Computed values

Crystal	Symmetry	Case	Method	Modulus of elasticity in shear [GPa]	Young's modulus [GPa]	experimental value
Zn₁₁P₆S₂	I4̄3m, No. 217	-	r2SCAN+rVV10	40	103	-
KNiAl₂(PO₄)₃·2H₂O	C2/c, No. 15	-	r2SCAN+U	41	105	-
K₃BiCd₂O₆	C2/m, No. 12	-	r2SCAN+rVV10	43	111	-
NbMnSb	F4̄3m, No. 216	-	r2SCAN	70	174	-
Ge (germanium)	-	-	r2SCAN	55	132	shear modulus = 56.4 GPa (treated as isotropic solid), Young's modulus = 136 GPa (diamond, isotropic polycrystal average)
ScZrTa3WC4	R3m	-	r2SCAN	158	391	-
Sc₃TiO₂N₂	P4/mmm, No. 123	no spin	r2SCAN	154	375	-
CoNi₈Si₂	Immm, No. 71	-	r2SCAN	82	218	-
K₃Na(SeS)(CO₃)	P1, No. 1	-	r2SCAN	10	26	-
CrAl₄C₄	P6₃/mmc, No. 194	-	r2SCAN	111	274	-
ReMnB₄	P6̄m2, No. 187	-	r2SCAN	267	609	-
BeAlBO₄	Pnma, No. 62	-	r2SCAN	181	435	-